Calculated properties

SOGGA gives TiTaW2 (P4mm) a density of states within about 0.4 eV of the Fermi energy of 1.114 states/eV per atom. HISS gives neutral antisite gold on the lanthanum sublattice (AuLa) in LaCuAuGe2 (I-4m2) (calculated in a cell of 25 atoms) a density of states within about 0.4 eV of the Fermi energy of 0.247 states/eV per atom. r2SCAN predicts that lithium at the gallium position (LiGa) in ordered Mg7In0.5Ga0.5 (P4/mmm) (1 out of 4) (remark: doubtful) has a density of states within about 0.4 eV of the Fermi energy of 0.357 states/eV per atom. HSE12s predicts that neutral antisite palladium on the gallium sublattice (PdGa) in ScPd2AgGa2 (P-3m1) (calculated in a cell of 36 atoms) has a density of states within about 0.4 eV of the Fermi energy of 0.336 states/eV per atom. LDA gives a neutral germanium interstitial (Ge_i) in Ge6Si5C3 (Cm) (calculated in a cell of 28 atoms) a density of states within about 0.4 eV of the Fermi energy of 0.131 states/eV per atom. vdW-DF2 predicts that a neutral Cu-on-Pd antisite (site 1 of 2) in RhPd4Cu5 (P4/mmm) (40-atom cell) has a density of states within about 0.4 eV of the Fermi energy of 0.958 states/eV per atom, a near-EF spin polarization of -11.19 %, a net spin magnetic moment per cell of 4.069 μB and a maximum atom-resolved spin moment of 0.718 μB. LDA predicts that Si2CSn (P2/m) has a density of states within about 0.4 eV of the Fermi energy of 0.094 states/eV per atom. vdW-DF3-opt2 predicts that a neutral copper interstitial (Cu_i) in Y2Cu3InGa4 (P-4m2) (calculated in a cell of 30 atoms) has a density of states within about 0.4 eV of the Fermi energy of 0.339 states/eV per atom. HSE06 predicts that a neutral lanthanum vacancy (VLa) (next to 4 S, 1 Se and 4 Te) in a sheet of ordered LaSe0.5S0.5Te2 (calculated in a cell of 32 atoms) has a density of states within about 0.4 eV of the Fermi energy of 0.283 states/eV per atom. HSE06 predicts that tin at the titanium position (Sn_Ti) (site 1 of 4) in Ti4VC2N3 (R3m) (1 out of 16) has a density of states within about 0.4 eV of the Fermi energy of 0.267 states/eV per atom. HSE06 gives AgCu7 (Cmmm) a density of states within about 0.4 eV of the Fermi energy of 0.220 states/eV per atom. LDA predicts that Nb6MnRh (Pm-3) has a density of states within about 0.4 eV of the Fermi energy of 0.960 states/eV per atom.